Computed values

1. SnF$_3$-OSn(OH)$_3$ + H$_2$O$_2$ in water, first intermediate of Sn-O bond cleavage without O-O scission of H$_2$O$_2$ (cluster model of SnO$_2$), 3 further explicit waters, etchant at 1 mol/L, a path on which the metal first binds the new group; at this point: with the bond whole and a new group other than water on the metal: B3LYP-D4/C-PCM Sn-O distance (bond to the leaving group) 2.002 Å
2. intermediate in the aqueous cleavage of the Sn-O bond of Sn(OH)3-OGa(OH)2(H2O) (a cluster model of an oxide of In, Ga, Zn or Sn, such as IGZO or ITO) by H3PO4, 3 further explicit waters, etchant at 1 mol/L, a path on which the metal first binds the new group; at this point: with the bond whole and a new group other than water on the metal: B3LYP-D4/C-PCM Sn-O distance (bond to the leaving group) 2.134 Å
3. the first transition state in the aqueous cleavage of the Sn-O bond of Sn(OH)2F-OSn(OH)3 (a cluster model of SnO2) by H3PO4, 3 further explicit waters, etchant at 1 mol/L, a path on which the metal first binds the new group; at this point: Sn-O forms and H transfer: B3LYP-D4/C-PCM Sn-O distance (bond to the leaving group) 2.122 Å, magnitude of the imaginary frequency 70 cm-1, Sn-O distance (forming bond) 3.026 Å, angle between the forming bond and the bond to the leaving group 76 degrees